Compound & Symmetry & Case & Method & Remark & Result \\
\hline
Cl/Si(100)-(2×1) (1 ML, one Cl per dimer atom) & - & surface Si atom (bonded to Cl and 2 Si, and to C of the adsorbate; 1.8 Å below the adsorbate-free surface's top heavy atom) beside reacted EtCOOH (inserted into a surface Si-Si bond), surface coverage 0.85 nm⁻² & PBEsol ΔSCF on r²SCAN+rVV10 geometries & other products may be lower & E$_B$(Si 2p3/2) (adsorbate-free surface E$_{vac}$ = 0, calibrated to one experimental line) 105.84 eV; binding energy offset of the silicon 2p3/2 photoemission peak from the substrate's own peak 0.84 eV \\
vanadium trialuminide & I4/mmm & migration of a lattice Al atom into a neighboring V_Al site, 2.65 Å hop from the Al 4d site to a symmetry-equivalent site, Δr = (-0.5, 0.5, 0) in fractional coordinates, D022 phase & RPBE & not checked against measurements & energy barrier E$_b$ 0.43 eV \\